Calculated properties

gaseous MoF5(NCO), name: pentafluoro(isocyanato)molybdenum by B2GP-PLYP-D3(BJ)//ωB97X-D3(BJ) (remark: not checked against measurements; a structure keeps a stray imaginary mode) -> adiabatic electron affinity 4.09 eV, vertical electron detachment energy of the anion 4.34 eV
bare Mo(110), reaction AlEt3 → AlEt2* + Et* (AlEt3 = triethylaluminium) at a full inhibitor layer of butanethiol (bound by BuSH → C4H9S* + ½ H2; 5.9 per nm²), less one molecule per cell,, 1.54 nm² cell by r²SCAN+rVV10 (remark: the inhibitors move aside, over an unknown barrier) -> Bader charge of the reacting Al atom at the transition state 1.95 e, Bader charge of the reacting C atom at the transition state -0.38 e
CaAu2Si2 (#139), r²SCAN geometry by PBEsol + Boltzmann transport with a constant mean free path (remark: not checked against measurements) -> transverse orbital magnetoresistance Δρ/ρ at Bλ = 100 T nm (averaged over three axes) 0.66 %, transverse orbital magnetoresistance Δρ/ρ at Bλ = 1000 T nm (averaged over three axes) 20 %, longitudinal Lorentz-force magnetoresistance Δρ/ρ0 (three-axis mean, B × mean free path = 100 T nm) 0.24 %, longitudinal Lorentz-force magnetoresistance Δρ/ρ0 (three-axis mean, B × mean free path = 1000 T nm) 10 %
wurtzite AlN (#186), V_Al-Y_Al complex, total spin moment of 2 μB in the -1 charge state and 1 μB in the -2 charge state, with a metastable structure in the -2 charge state by r2SCAN meta-GGA -> mass-weighted structural difference ΔQ = (Σ mi ΔR_i²)^½ between charge states -1 and -2 1.18 amu^½ Å, largest atom displacement on changing charge state, -1/-2 0.18 angstrom
reaction NiCp(NO)* + H* → Ni(NO)* + CpH* on Ni-terminated δ-Ni2Si(100) (axes b < a < c) by optB88-vdW//rev-vdW-DF2 (remark: the same calculation in rev-vdW-DF2 missed its lab check; the saddle is only one stage's, and another may be higher; DFT didn't follow the whole path) -> barrier height from the separately adsorbed reactants 0.62 eV
the gas-phase ion-pair formation e⁻ + SeBr(NH2) → SeBr⁺ + NH2⁻ + e⁻ by CCSD(T)//ωB97X-D3(BJ) (remark: not checked against measurements) -> thermochemical threshold at 0 K 10.91 eV
fcc-Cu(111)/melt-quenched-Ta3SiN2/fcc-Cu(111) stack with a barrier of about 10 Å, lowest-energy pick from 3 small samples, bottom up, close-packed rows parallel, leads twinned with respect to each other by RPBE (remark: the same calculation in r2SCAN missed its lab check; a learned potential made the glass) -> rigid-separation work at the weakest cleavage plane 2.13 J m-2, work of separation after relaxation at the weakest rigid cleavage plane 1.66 J m-2, rigid W_sep at the lower Cu/Ta3SiN2 interface 2.13 J m-2, rigid work of separation between the Ta3SiN2 and the upper Cu 2.54 J m-2
SiGe (space group F-43m) doped with Pb to 1.5×10²¹ cm⁻³ (6.25% substitution of Ge), ordered alloy, periodically repeated neutral dopants, lattice constants fixed at the undoped r2SCAN values, no SOC by r2SCAN meta-GGA (remark: not checked against measurements) -> M_rms·V_cell for dopant scattering of electrons (q = 1.13 Å⁻¹, states 0.07 eV from Ec) 51 eV Å³
Zn(C2H5)2* on Cl-precovered Rh(111), 6.0 Cl nm⁻², 1.01 nm² of surface per periodic cell by rev-vdW-DF2 -> Bader net charge Q_ads 0.19 e, adsorption-induced work function change -0.39 eV, maximum harmonic vibrational wavenumber of the adsorbate 2998 1/cm
e + IrH(CO)2 → CO + IrH(CO)+ + 2e (dissociative ionization, gas phase) by PBE0-D3(BJ)//ωB97X-D3(BJ) (remark: not checked against measurements) -> thermochemical threshold at 0 K 10.52 eV
Co(EtCp)2 adsorbed on bare Cu(111), adsorbed as the whole molecule, 0.67 per square nanometre by r²SCAN+rVV10 -> smallest interatomic distance between non-bonded adsorbate C and surface Cu atoms 2.82 angstrom, largest Co-C bond length change upon adsorption -0.085 angstrom, largest Δd(C-C) on adsorption 0.022 angstrom
amorphous SiO2 with one added Ca atom, net charge 0, mean of per-cell minimum-energy sites by HSE06 on r²SCAN geometries (remark: not checked against measurements; a learned potential made the glass) -> solution energy relative to a free Ca atom -2.11 eV